DFT results

| Crystal | Method | Remark | Result |
|---|---|---|---|
| Sc3Zn gate electrode on ZrO2 | r2SCAN | a learned potential made the glass; this method failed a lab check: effective work function on HfO₂ | effective work function 3.58 eV |
| Mo3Ir gate electrode on SiO2 | r2SCAN | a learned potential made the glass | effective work function 4.27 eV; work function of the metal surface exposed by separating the interface 4.20 eV; unrelaxed work of adhesion 1.65 J/m^2 |
| BaSn on amorphous Al2O3 | r2SCAN | a learned potential made the glass; this method failed a lab check: effective work function on HfO₂ | effective work function 3.30 eV |
| MoZr gate electrode on ZrO2 | r2SCAN | a learned potential made the glass; this method failed a lab check: effective work function on HfO₂ | effective work function 3.80 eV |